First-principles data

crystal; case; theory; remark; result
gaseous YCl2(SMe); name: dichloro(methanethiolato)yttrium; ωB97M-V//ωB97X-D3(BJ); -; "Y 5s share of the extra electron's orbital in the relaxed anion 40 %; Y 4d share of the extra electron's orbital in the relaxed anion 35 %; share of the extra electron's orbital in the relaxed anion that lies outside the free atoms' occupied shells 22 %; root-mean-square radius of the extra electron's orbital in the relaxed anion 2.2 Å"
gaseous YH(vinyl)2; name: hydridodivinylyttrium; ωB97M-V//ωB97X-D3(BJ); -; "Y 5s share of the extra electron's orbital in the relaxed anion 36 %; Y 4d share of the extra electron's orbital in the relaxed anion 29 %; share of the extra electron's orbital in the relaxed anion that lies outside the free atoms' occupied shells 27 %; root-mean-square radius of the extra electron's orbital in the relaxed anion 2.7 Å"
gaseous YCl2(OiPr); name: dichloro(isopropoxo)yttrium; ωB97M-V//ωB97X-D3(BJ); -; "Y 5s share of the extra electron's orbital in the relaxed anion 46 %; Y 4d share of the extra electron's orbital in the relaxed anion 27 %; share of the extra electron's orbital in the relaxed anion that lies outside the free atoms' occupied shells 25 %; root-mean-square radius of the extra electron's orbital in the relaxed anion 2.3 Å"
gaseous YBr2; name: yttrium dibromide; ωB97M-V//ωB97X-D3(BJ); -; "Y 5s share of the extra electron's orbital in the relaxed anion 68 %; Y 4d share of the extra electron's orbital in the relaxed anion 25 %; share of the extra electron's orbital in the relaxed anion that lies outside the free atoms' occupied shells 7 %; root-mean-square radius of the extra electron's orbital in the relaxed anion 2.3 Å"
gaseous Y(OMe)3; name: trimethoxoyttrium; ωB97M-V//ωB97X-D3(BJ); -; "Y 5s share of the extra electron's orbital in the relaxed anion 44 %; Y 4d share of the extra electron's orbital in the relaxed anion 18 %; share of the extra electron's orbital in the relaxed anion that lies outside the free atoms' occupied shells 34 %; root-mean-square radius of the extra electron's orbital in the relaxed anion 2.9 Å"
gaseous YH2(OH); name: dihydrido(hydroxo)yttrium; ωB97M-V//ωB97X-D3(BJ); -; "Y 5s share of the extra electron's orbital in the relaxed anion 32 %; Y 4d share of the extra electron's orbital in the relaxed anion 22 %; H 1s share of the extra electron's orbital in the relaxed anion 6 %; share of the extra electron's orbital in the relaxed anion that lies outside the free atoms' occupied shells 40 %; root-mean-square radius of the extra electron's orbital in the relaxed anion 2.7 Å"
gaseous Y(EtCp)2; name: bis(ethylcyclopentadienyl)yttrium; ωB97M-V//ωB97X-D3(BJ); spin-contaminated; "Y 5s share of the extra electron's orbital in the relaxed anion 48 %; Y 4d share of the extra electron's orbital in the relaxed anion 22 %; C 2p share of the extra electron's orbital in the relaxed anion 4 %; share of the extra electron's orbital in the relaxed anion that lies outside the free atoms' occupied shells 25 %; root-mean-square radius of the extra electron's orbital in the relaxed anion 3.1 Å"
gaseous YOBr; name: bromooxoyttrium; ωB97M-V//ωB97X-D3(BJ); -; "Y 5s share of the extra electron's orbital in the relaxed anion 63 %; Y 4d share of the extra electron's orbital in the relaxed anion 8 %; share of the extra electron's orbital in the relaxed anion that lies outside the free atoms' occupied shells 25 %; root-mean-square radius of the extra electron's orbital in the relaxed anion 2.6 Å"
gaseous YF3; name: yttrium trifluoride; ωB97M-V//ωB97X-D3(BJ); -; "Y 5s share of the extra electron's orbital in the relaxed anion 50 %; Y 4d share of the extra electron's orbital in the relaxed anion 17 %; share of the extra electron's orbital in the relaxed anion that lies outside the free atoms' occupied shells 31 %; root-mean-square radius of the extra electron's orbital in the relaxed anion 2.5 Å"